DFT results

According to DFT (LDA), alpha-quartz germanium(IV) oxide (space group P3_221, #154) (remark: doubtful: it includes the strain energy of another functional's geometry) has a formation enthalpy of -1.7 eV atom⁻¹. Experimentally, it has a formation enthalpy of -131.7 kcal/mol (quartz type).

At the MACE-MPA-0+D3(BJ) (machine-learned potential) level, In3Ga2P2As3 (space group R3m) shows a C44 of 21.64 GPa.